formula; system; theory; remark; result
[MoO₂(H₂PO₄)(OH)(H₂O)₂](aq) + H₃PO₄(aq) = [MoO₂(H₂PO₄)₂(H₂O)₂](aq) + H₂O; ligand, in any protonation state: phosphate; LC-ωPBE-D3(BJ)/SMD//B3LYP-D4 with no outer waters; not checked against measurements, and ωB97M-V/SMD's mean absolute error on binding constants is 8.1 log units; decadic logarithm of Keq at 25 °C 2.4
ligand exchange between [MoO₂F₃(OH)]²⁻ and HF in water (yielding [MoO₂F₄]²⁻ + H₂O); -; LC-ωPBE-D3(BJ)/SMD//B3LYP-D4 with no outer waters; not checked against measurements, and ωB97M-V/SMD's mean absolute error on binding constants is 8.1 log units; decadic logarithm of Keq at 25 °C 8.5
the aqueous equilibrium [WO2(C3H3O4)(OH)(H2O)] + C3H4O4 ⇌ [WO2(C3H3O4)2(H2O)] + H2O; ligand, in any protonation state: malonate; PBE0-D3(BJ)/SMD//B3LYP-D4 with 12 explicit outer waters; "not checked against measurements, and ωB97M-V/SMD's mean absolute error on binding constants is 1.8 log units; a species often fell apart among outer waters"; decadic logarithm of Keq at 25 °C -1.1
the aqueous equilibrium [B(OH)3] + C6H8O7 ⇌ [B(C6H6O7)(OH)(H2O)] + H2O; ligand, in any protonation state: citrate; ωB97M-V/SMD//B3LYP-D4 with no outer waters; not checked against measurements, and ωB97M-V/SMD's mean absolute error on binding constants is 8.1 log units; "decadic logarithm of Keq at 25 °C -3.5; standard reaction Gibbs energy at 25 °C 19.8 kJ/mol"
reaction [Sb(OH)₆]⁻ + Cl⁻ + H⁺ ⇌ [SbCl(OH)₅]⁻ + H₂O in aqueous solution; -; ωB97M-V/SMD//B3LYP-D4 with 12 explicit outer waters plus a DLPNO-CCSD(T) correction found without them; not checked against measurements, and ωB97M-V/SMD's mean absolute error on binding constants is 1.8 log units; decadic logarithm of Keq at 25 °C 1.1
[VO₂(H₂O)₄]⁺(aq) + H₄SiO₄(aq) ⇌ [VO(H₃SiO₄)(OH)(H₂O)₃]⁺(aq) + H₂O; ligand, in any protonation state: silicate; ωB97M-V/SMD//B3LYP-D4 with 12 explicit outer waters; not checked against measurements, and ωB97M-V/SMD's mean absolute error on binding constants is 1.8 log units; "decadic logarithm of Keq at 25 °C -3.2; standard reaction Gibbs energy at 25 °C 18.3 kJ/mol"
ligand exchange between [Sn(OH)₆]²⁻ and HF in water (yielding [SnF(OH)₅]²⁻ + H₂O); -; PBE0-D3(BJ)/SMD//B3LYP-D4 with 12 explicit outer waters; not checked against measurements, and ωB97M-V/SMD's mean absolute error on binding constants is 1.8 log units; decadic logarithm of Keq at 25 °C 6.4
1:1 complex formation in water (WF₅(OH) + HF ⇄ WF₆(H₂O)); -; ωB97M-V/C-PCM//B3LYP-D4 with no outer waters; not checked against measurements, and ωB97M-V/SMD's mean absolute error on binding constants is 8.1 log units; decadic logarithm of Keq at 25 °C -5.2
equilibrium in water between reactants [SiO(OH)₃]⁻ + C₃H₄O₄ and products [Si(C₃H₂O₄)(OH)₃]⁻ + H₂O; ligand, in any protonation state: malonate; LC-ωPBE-D3(BJ)/SMD//B3LYP-D4 with no outer waters; not checked against measurements, and ωB97M-V/SMD's mean absolute error on binding constants is 8.1 log units; decadic logarithm of Keq at 25 °C 6.7
[TiO(H₂O)₅]^2+ + C₂H₄O₂ <=> [TiO(C₂H₄O₂)(H₂O)₄]^2+ + H₂O (aqueous); ligand, in any protonation state: acetate; LC-ωPBE-D3(BJ)/SMD//B3LYP-D4 with no outer waters; not checked against measurements, and ωB97M-V/SMD's mean absolute error on binding constants is 8.1 log units; decadic logarithm of Keq at 25 °C -2.8
equilibrium in water between reactants [B(OH)₄]⁻ + C₂H₄O₂ and products [B(C₂H₃O₂)(OH)₃]⁻ + H₂O; ligand, in any protonation state: acetate; r²SCAN-D4/SMD//B3LYP-D4 with no outer waters; not checked against measurements, and ωB97M-V/SMD's mean absolute error on binding constants is 8.1 log units; decadic logarithm of Keq at 25 °C 3.3
the aqueous equilibrium [VO(OH)3] + C2H4O2 ⇌ [VO(C2H3O2)(OH)2(H2O)]; ligand, in any protonation state: acetate; PBE0-D3(BJ)/SMD//B3LYP-D4 with 12 explicit outer waters; not checked against measurements, and ωB97M-V/SMD's mean absolute error on binding constants is 1.8 log units; decadic logarithm of Keq at 25 °C -5.2
complexation of aqueous As(OH)₃ by C₄H₆O₆ to form As(C₄H₄O₆)(OH) plus 2 H₂O; ligand, in any protonation state: L-tartrate; r²SCAN-D4/SMD//B3LYP-D4 with no outer waters; not checked against measurements, and ωB97M-V/SMD's mean absolute error on binding constants is 8.1 log units; decadic logarithm of Keq at 25 °C 0.3
the aqueous equilibrium [TaO(OH)3(H2O)2] + Cl⁻ + H⁺ ⇌ [TaCl(OH)4(H2O)] + H2O; -; PBE0-D3(BJ)/SMD//B3LYP-D4 with 12 explicit outer waters; not checked against measurements, and ωB97M-V/SMD's mean absolute error on binding constants is 1.8 log units; decadic logarithm of Keq at 25 °C -0.5
ligand exchange [TaO(OH)₃(H₂O)₂] + NO₃⁻ + H⁺ → [Ta(NO₃)(OH)₄(H₂O)] + H₂O in water; ligand, in any protonation state: nitrate; PBE0-D3(BJ)/SMD//B3LYP-D4 with no outer waters and a literature proton hydration energy; not checked against measurements, and ωB97M-V/SMD's mean absolute error on binding constants is 8.1 log units; decadic logarithm of Keq at 25 °C 4.4
the aqueous equilibrium [MoOF(OH)2(H2O)2] + HF ⇌ [MoOF2(OH)(H2O)2] + H2O; -; PBE0-D3(BJ)/SMD//B3LYP-D4 with no outer waters; "not checked against measurements, and ωB97M-V/SMD's mean absolute error on binding constants is 8.1 log units; a structure keeps a stray imaginary mode"; decadic logarithm of Keq at 25 °C 5.1
the aqueous equilibrium [SbF(OH)3]⁻ + HF ⇌ [SbF2(OH)2]⁻ + H2O; -; LC-ωPBE-D3(BJ)/SMD//B3LYP-D4 with no outer waters; not checked against measurements, and ωB97M-V/SMD's mean absolute error on binding constants is 8.1 log units; decadic logarithm of Keq at 25 °C 10.3
ligand exchange [TaO(OH)₃(H₂O)₂] + CH₃O₃S⁻ + H⁺ → [Ta(CH₃O₃S)(OH)₄(H₂O)] + H₂O in water; ligand, in any protonation state: methanesulfonate; ωB97M-V/SMD//B3LYP-D4 with no outer waters and a literature proton hydration energy; not checked against measurements, and ωB97M-V/SMD's mean absolute error on binding constants is 8.1 log units; "decadic logarithm of Keq at 25 °C 3.5; standard reaction Gibbs energy at 25 °C -19.9 kJ/mol"
the aqueous equilibrium [WO2(OH)2(H2O)2] + Cl⁻ + H⁺ ⇌ [WO2Cl(OH)(H2O)2] + H2O; -; ωB97M-V/SMD//B3LYP-D4 with no outer waters and a literature proton hydration energy; not checked against measurements, and ωB97M-V/SMD's mean absolute error on binding constants is 8.1 log units; "decadic logarithm of Keq at 25 °C 3.0; standard reaction Gibbs energy at 25 °C -17.0 kJ/mol"
aqueous equilibrium [VOF(OH)2] + HF + H2O ⇌ [VOF2(OH)(H2O)2]; -; DLPNO-CCSD(T)/CBS//B3LYP-D4 plus ωB97M-V/SMD solvation with no outer waters; "not checked against measurements, and ωB97M-V/SMD's mean absolute error on binding constants is 8.1 log units; a large T1 diagnostic"; decadic logarithm of Keq at 25 °C 2.7
1:1 complex formation in water (Zr(O₂)(OH)₂(H₂O)₂ + H₂O₂ ⇄ Zr(O₂)₂(H₂O)₄); ligand, in any protonation state: peroxide; ωB97M-V/C-PCM//B3LYP-D4 with no outer waters; not checked against measurements, and ωB97M-V/SMD's mean absolute error on binding constants is 8.1 log units; decadic logarithm of Keq at 25 °C -1.3
complexation of aqueous MoO₂(C₆H₅O₂)(OH)(H₂O) by C₆H₆O₂ to form MoO₂(C₆H₅O₂)₂ plus 2 H₂O; ligand, in any protonation state: catecholate; ωB97M-V/C-PCM//B3LYP-D4 with no outer waters; not checked against measurements, and ωB97M-V/SMD's mean absolute error on binding constants is 8.1 log units; decadic logarithm of Keq at 25 °C 0.1
the aqueous equilibrium [Si(C6H4O2)2(OH)2]²⁻ + C6H6O2 ⇌ [Si(C6H4O2)3]²⁻ + 2 H2O; ligand, in any protonation state: catecholate; ωB97M-V/SMD//B3LYP-D4 with 12 explicit outer waters; not checked against measurements, and ωB97M-V/SMD's mean absolute error on binding constants is 1.8 log units; "decadic logarithm of Keq at 25 °C 9.3; standard reaction Gibbs energy at 25 °C -53.2 kJ/mol"
equilibrium in water between reactants [WO₃(OH)]⁻ + H₄SiO₄ and products [WO₃(H₃SiO₄)]⁻ + H₂O; ligand, in any protonation state: silicate; PBE0-D3(BJ)/SMD//B3LYP-D4 with 12 explicit outer waters; not checked against measurements, and ωB97M-V/SMD's mean absolute error on binding constants is 1.8 log units; decadic logarithm of Keq at 25 °C 2.5
ligand exchange [Ta(SO₄)(OH)₃(H₂O)₂] + HSO₄⁻ + H⁺ → [Ta(SO₄)₂(OH)(H₂O)₃] + H₂O in water; ligand, in any protonation state: sulfate; DLPNO-CCSD(T)/CBS//B3LYP-D4 plus ωB97M-V/SMD solvation with no outer waters and a literature proton hydration energy; not checked against measurements, and ωB97M-V/SMD's mean absolute error on binding constants is 8.1 log units; decadic logarithm of Keq at 25 °C -6.7
1:1 complex formation in water (Si(OH)₄ + C₃H₄O₄ ⇄ Si(C₃H₃O₄)(OH)₃(H₂O)); ligand, in any protonation state: malonate; r²SCAN-D4/SMD//B3LYP-D4 with 12 explicit outer waters; not checked against measurements, and ωB97M-V/SMD's mean absolute error on binding constants is 1.8 log units; decadic logarithm of Keq at 25 °C -7.1
equilibrium in water between reactants [Si(C₃H₂O₄)(OH)₃]⁻ + C₃H₄O₄ and products [Si(C₃H₂O₄)₂(OH)(H₂O)]⁻ + H₂O; ligand, in any protonation state: malonate; LC-ωPBE-D3(BJ)/SMD//B3LYP-D4 with no outer waters; not checked against measurements, and ωB97M-V/SMD's mean absolute error on binding constants is 8.1 log units; decadic logarithm of Keq at 25 °C 0.8
the aqueous equilibrium [As(OH)3] + C6H6O2 ⇌ [As(C6H4O2)(OH)] + 2 H2O; ligand, in any protonation state: catecholate; PBE0-D3(BJ)/SMD//B3LYP-D4 with no outer waters; not checked against measurements, and ωB97M-V/SMD's mean absolute error on binding constants is 8.1 log units; decadic logarithm of Keq at 25 °C 0.8
[Zr(OH)₄(H₂O)₂](aq) + C₄H₆O₆(aq) = [Zr(C₄H₃O₆)(OH)(H₂O)₄](aq) + H₂O; ligand, in any protonation state: L-tartrate; ωB97M-V/SMD//B3LYP-D4 with 12 explicit outer waters; not checked against measurements, and ωB97M-V/SMD's mean absolute error on binding constants is 1.8 log units; "decadic logarithm of Keq at 25 °C 12.1; standard reaction Gibbs energy at 25 °C -69.3 kJ/mol"
complexation of aqueous Ti(OH)₄(H₂O)₂ by C₅H₉NO₄ to form Ti(C₅H₇NO₄)(OH)₂(H₂O) plus 3 H₂O; ligand, in any protonation state: L-glutamate; r²SCAN-D4/SMD//B3LYP-D4 with 12 explicit outer waters; not checked against measurements, and ωB97M-V/SMD's mean absolute error on binding constants is 1.8 log units; decadic logarithm of Keq at 25 °C 2.7
complexation of aqueous Ti(OH)₄(H₂O)₂ by C₄H₇NO₄ to form Ti(C₄H₅NO₄)(OH)₂(H₂O) plus 3 H₂O; ligand, in any protonation state: iminodiacetate; r²SCAN-D4/SMD//B3LYP-D4 with no outer waters; not checked against measurements, and ωB97M-V/SMD's mean absolute error on binding constants is 8.1 log units; decadic logarithm of Keq at 25 °C 13.5
formation of [MoOF₅(OH)]²⁻ from [MoO₂F₄]²⁻ and HF in aqueous solution; -; DLPNO-CCSD(T)/CBS//B3LYP-D4 plus ωB97M-V/SMD solvation with no outer waters; not checked against measurements, and ωB97M-V/SMD's mean absolute error on binding constants is 8.1 log units; decadic logarithm of Keq at 25 °C -15.8